According to DFT-r2SCAN, rhombohedral Hf₈C₄ON₃ (R-3m, rhombohedral) has a plasma frequency of 5.30 eV, a rms Fermi velocity of 7.59 ×10⁵ m/s, a resistivity times mean free path of 14.1 ×10⁻¹⁶ Ω m², a lowest plasma frequency of 4.75 eV, a highest plasma frequency of 5.55 eV and a resistivity times mean free path along best axis of 12.8 ×10⁻¹⁶ Ω m².
According to DFT-r2SCAN, orthorhombic La₆Zn₅Sb (Cmmm, orthorhombic) has a plasma frequency of 2.28 eV, a rms Fermi velocity of 2.53 ×10⁵ m/s, a resistivity times mean free path of 28.2 ×10⁻¹⁶ Ω m², a lowest plasma frequency of 2.17 eV, a highest plasma frequency of 2.38 eV and a resistivity times mean free path along best axis of 23.7 ×10⁻¹⁶ Ω m².
At the DFT-r2SCAN level, orthorhombic Sm₂Ni₂In (Cmmm, orthorhombic) shows a plasma frequency of 4.14 eV, a rms Fermi velocity of 4.97 ×10⁵ m/s, a resistivity times mean free path of 15.1 ×10⁻¹⁶ Ω m², a lowest plasma frequency of 2.72 eV, a highest plasma frequency of 5.00 eV and a resistivity times mean free path along best axis of 10.3 ×10⁻¹⁶ Ω m².
At the DFT-r2SCAN level, cubic HfAgAu₂ (Fm-3m, cubic) shows a plasma frequency of 6.20 eV, a rms Fermi velocity of 7.15 ×10⁵ m/s and a resistivity times mean free path of 9.79 ×10⁻¹⁶ Ω m².
At the r2SCAN+rVV10 level, Sr4Pd3Bi8 (P-4m2) shows a plasma frequency of 4.60 eV, a rms Fermi velocity of 6.44 ×10⁵ m/s, a resistivity times mean free path of 17.3 ×10⁻¹⁶ Ω m², a lowest plasma frequency of 1.32 eV, a highest plasma frequency of 5.56 eV and a resistivity times mean free path along best axis of 12.1 ×10⁻¹⁶ Ω m².
At the DFT-r2SCAN level, monoclinic LaHfZrN₃ (P2₁/m, monoclinic) shows a plasma frequency of 2.30 eV, a rms Fermi velocity of 2.79 ×10⁵ m/s, a resistivity times mean free path of 31.7 ×10⁻¹⁶ Ω m², a lowest plasma frequency of 2.22 eV, a highest plasma frequency of 2.35 eV and a resistivity times mean free path along best axis of 29.7 ×10⁻¹⁶ Ω m².
At the DFT-r2SCAN level, tetragonal Ag₁₅Al₄Sn (P4/mmm, tetragonal) shows a plasma frequency of 7.20 eV, a rms Fermi velocity of 10.8 ×10⁵ m/s, a resistivity times mean free path of 10.8 ×10⁻¹⁶ Ω m², a lowest plasma frequency of 6.60 eV, a highest plasma frequency of 7.49 eV and a resistivity times mean free path along best axis of 10.0 ×10⁻¹⁶ Ω m².
According to DFT-r2SCAN, orthorhombic MnAl₅ (Pmma, orthorhombic) has a plasma frequency of 3.94 eV, a rms Fermi velocity of 4.95 ×10⁵ m/s, a resistivity times mean free path of 17.7 ×10⁻¹⁶ Ω m², a lowest plasma frequency of 2.51 eV, a highest plasma frequency of 5.64 eV and a resistivity times mean free path along best axis of 9.56 ×10⁻¹⁶ Ω m².